First-principles data

r2SCAN predicts that Ag4WO5 (space group P4212) has a shear modulus of 24 GPa and a Young's modulus of 64 GPa. r2SCAN gives indium(I) oxide (space group Cccm) a density of 6.04 g/cm³, a cohesive energy of 3.51 eV/atom and a states at Fermi level of 0.06 per eV per atom. Experiment gives In2O (phase not stated) a density of 6.99 g/cm³. r2SCAN+rVV10 predicts that lanthanum sesquitelluride (space group I-42d) (spin polarisation off) has a volume of 33.8 Å³ per atom. r2SCAN+rVV10 predicts that Sc$_{2}$WTe$_{5}$ (space group P1) has a volume of 28.5 Å³ per atom. r2SCAN predicts that the (20-21) surface of nickeline (NiAs) (space group P63/mmc) (no spin) has a surface energy of 0.91 J/m². r2SCAN predicts that NaSr$_{8}$Ta$_{3}$O$_{15}$ (space group P3) has a volume of 15.9 Å³ per atom. r2SCAN gives Ba$_{3}$Zn$_{3}$Bi$_{4}$ (space group P6$_{3}$mc) a formation energy of -0.61 eV per atom. HSE06 predicts that Mg$_{3}$Mn$_{2}$N$_{4}$ (space group C2/m) has a computed band gap of 2.46 eV. r2SCAN+U gives TiNbO$_{4}$ (space group C2/m) a bulk modulus of 234 GPa. r2SCAN predicts that CaSeO4 (space group C2/c) has a bulk modulus of 115 GPa. r2SCAN predicts that the (010) facet of Pt$_{5}$Cd$_{4}$In$_{8}$ (space group Amm2) has a work function of 4.17 eV. r2SCAN+rVV10 gives PNO$_{4}$ (space group P2$_{1}$) a volume of 13.1 Å³ per atom. r2SCAN+rVV10 predicts that AgNiPS$_{4}$ (space group P1) has a volume of 19.0 Å³ per atom. r2SCAN+rVV10 predicts that BiGeSe$_{3}$ (space group R-3) (spin polarisation off) has a density of 6.19 g/cm³ and a cohesive energy of 3.32 eV/atom. r2SCAN gives Cr$_{4}$CH$_{2}$ (space group Pbam) a largest atomic moment of 2.14 μB, a magnetisation of 0.00 T, a size of the spin polarisation at Fermi level of 0.00 % and a lead of parallel spins over the best other order of -90 meV per magnetic atom. r2SCAN predicts that the (100) facet of ScPtZn$_{2}$ (space group Fm-3m) has a surface energy of 1.53 J/m². r2SCAN+DMFT at 600 K with a fixed double counting, paramagnetic predicts that Co$_{4}$Ge (space group I4/m) (double counting: fixed, bands: r2scan, kelvin: 600) has a paramagnet's gap by DMFT of 0.0 eV, a paramagnet's largest lasting local moment along one axis by DMFT of 0.73 μB and a largest instantaneous local moment along one axis by DMFT of 1.54 μB. r2SCAN+U predicts that CuHfO3 (space group P63mc) has a largest atomic moment of 0.69 μB, a magnetisation of 0.00 T and a lead of parallel spins over the best other order of -1 meV per magnetic atom. PBEsol gives the (11-21) facet of TiCrGe (space group P-62m) a surface energy of 2.13 J/m². r2SCAN gives Ba$_{3}$YN$_{3}$ (space group P-3) a formation energy of -0.85 eV per atom. r2SCAN+rVV10 predicts that TiGeO3 (space group R-3) has a net magnetic moment of 0.00 μB per atom. r2SCAN+rVV10 predicts that Y$_{2}$TaPdS$_{6}$ (space group R-3m) (remark: the magnetic order is undecided) has a net magnetic moment of 0.10 μB per atom. HSE06 predicts that MnAlO3(OH) (space group Pm) has a computed band gap of 3.16 eV. r2SCAN+U predicts that MnFeGa2Rh4O12 (space group Pmm2) has a net moment per magnetic atom with spins free to turn of 0.00 μB.